Calculated properties

## monoclinic BaSr₂CaSe₄ (P2/m), -2% uniaxial strain along [100]
mBEEF results
E(ε) − E(0): 2.842 meV/atom
uniaxial stress (+ tensile, − compressive): -1.314 GPa